Simulation summary

CoSBr (Pmmn); r²SCAN+rVV10; layer thickness between outermost nuclei: 5.37 Å; layer spacing in the crystal: 7.90 Å; shortest contact between layers: 3.77 Å